Calculated properties

U<sub>2</sub>Ir<sub>3</sub>Al (space group R-3m, rhombohedral) / r²SCAN / compression modulus 200 GPa
NaFeF<sub>3</sub> (sodium iron trifluoride) (space group Cmcm, orthorhombic) / r2SCAN+U / calculated direct gap E<sub>g</sub>^dir 3.40 eV
FeTi<sub>7</sub>F<sub>24</sub> (space group P-1, triclinic) / r2SCAN+U / calculated bandgap energy 0.2 eV
Y2Si2O7 (space group P21/m) / HSE06 / calculated bandgap energy 7.1 eV
TiV<sub>2</sub>WSb<sub>4</sub>O<sub>20</sub> (space group P2, monoclinic) / r2SCAN+rVV10 / magnetization M 0.0 μB/atom
(2 1 0)-oriented Sc<sub>4</sub>AuGa<sub>3</sub> surface (space group Pm, monoclinic) / r2SCAN+rVV10 / surface energy 1.4 J m-2
(0 0 1)-oriented Zr<sub>2</sub>TiN surface (space group Immm, orthorhombic) / r²SCAN / WF 3.2 eV
SrMg<sub>8</sub>Zn<sub>3</sub>Te<sub>12</sub> (space group P1, triclinic) / r²SCAN / ε<sub>∞</sub> (r2SCAN) 5.49
Nb<sub>4</sub>AlC<sub>2</sub> (space group P6<sub>3</sub>/mmc, hexagonal) / PBEsol / ΔH<sub>f</sub> -0.6 eV/atom
CaScSb (space group I4/mmm) / PBEsol / compression modulus 53 GPa
MoCoB (space group Pnma, orthorhombic) / PBEsol / density 9.21 g/cm³ / energy above the convex hull of competing phases -41 meV per atom / electronic DOS g(E<sub>F</sub>) 0.30 per eV per atom
KInTe<sub>2</sub> (space group I4/mcm, tetragonal) / r2SCAN+rVV10 / lowest antisite pair formation energy 2.88 eV
Ge3Si13 (space group P1), interstitial N / r²SCAN / binding energy (BE) of one additional N atom -1.00 eV / partial atomic volume of a single added N atom 5.3 Å³ / ΔM<sub>tot</sub> of the cell on adding one N atom 1 Bohr magnetons
(0 1 0)-oriented FeCo<sub>6</sub>Ga<sub>5</sub> surface (space group Cmmm, orthorhombic) / r²SCAN (remark: on (010), next to Co and Ga) / ΔE‡_diss(N<sub>2</sub>*, r²SCAN) 3.46 eV / dissociative adsorption barrier of gas-phase N<sub>2</sub> (r2SCAN) 3.01 eV / r2SCAN energy of N<sub>2</sub> fragments coadsorbed on neighboring sites 1.65 eV / r2SCAN TS energy for N<sub>2</sub> dissociation relative to the gas-phase molecule and clean surface 3.013 eV
m-lithium manganese dioxide / r²SCAN / calculated bandgap energy 1.8 eV
BiSbTe<sub>3</sub> (space group R3m, rhombohedral) / optB86b-vdW / calculated bandgap energy 0.1 eV
Cd<sub>3</sub>W(H<sub>2</sub>PO<sub>3</sub>)<sub>8</sub>·4H<sub>2</sub>O (space group P1, triclinic) / r2SCAN+rVV10 / ΔH<sub>f</sub> -1.4 eV/atom
ZnBeO<sub>2</sub> (space group I-42d, tetragonal) / G₀W₀@r2SCAN (with r2SCAN's spin-orbit coupling added) / calculated difference between the direct and fundamental band gaps (G0W0+SOC) 0.00 eV
Hf<sub>2</sub>MoC<sub>3</sub> (space group P-3m1, trigonal), Se interstitial defect / r²SCAN (remark: with one C atom pushed out of its site) / partial atomic volume of a single added Se atom 29.4 Å³
HoGa (space group Pm-3m, cubic) / r²SCAN / atomic volume 22 Å^3/atom
Pa<sub>15</sub>ZrN<sub>16</sub> (space group Im-3m, cubic) / r²SCAN / ΔH<sub>f</sub> -1.8 eV/atom
V<sub>6</sub>MnSi (space group Pm-3, cubic) / r²SCAN / density 6.29 g/cm³ / energy above the convex hull of competing phases 30 meV per atom / energy of cohesion 4.78 eV/atom / electronic DOS g(E<sub>F</sub>) 0.68 per eV per atom
rhombohedral samarium oxide fluoride, start: r²SCAN / G₀W₀@r2SCAN (remark: 4f levels left out) / lowest direct QP gap from one-shot GW starting from r2SCAN 7.20 eV / minimum direct gap minus fundamental gap from G0W0 on top of r2SCAN 0.00 eV
AlGeTe3 (space group P-31m), (0001) surface / r2SCAN+rVV10 / valence band maximum below the vacuum level 5.6 eV
Tb<sub>32</sub>MgPo<sub>31</sub> (space group Pm-3m, cubic) / r2SCAN+rVV10 / atomic volume 31 Å^3/atom
(1 0 2)-oriented Zn<sub>2</sub>OS surface (space group I-42d, tetragonal) / r2SCAN+rVV10 / surface energy 0.8 J m-2
Sr2Bi2O2Te3 (space group C2/m) / r²SCAN / elastic shear modulus 16 GPa / Young's modulus 40 GPa
CdZnSi<sub>2</sub>As<sub>4</sub> (space group I-4, tetragonal) / DD-r2SCANH with spin-orbit coupling / calculated bandgap energy 1.7 eV
LuGaO3 (space group P63cm), (11-20) surface / HSE06, as a correction to r2SCAN+rVV10 / ionization energy I from DFT-HSE06 7.20 eV / hybrid-functional (HSE06) electron affinity at the most stable facet 2.54 eV
K<sub>3</sub>Nb(O<sub>2</sub>)<sub>4</sub> (potassium tetraperoxoniobate(V)) (space group I-42m, tetragonal) / r²SCAN / depth of the in-gap state of the self-trapped hole 2.66 eV / E<sub>ST</sub>(h⁺) 1.21 eV / STH level depth on oxygen 2.66 eV
Sr<sub>6</sub>Nb<sub>2</sub>O<sub>11</sub> (space group P1, triclinic), Sr-site Lu / the study of a defect in HSE06 (with r2SCAN's lattice and size correction) / donor level below the CBM (HSE06) 0.73 eV / HSE06 trap depth of the deepest defect level, relative to the nearest band edge 0.73 eV
Nd<sub>2</sub>ZnSb<sub>4</sub> (space group P-4m2, tetragonal) / r2SCAN+rVV10 / compression modulus 65 GPa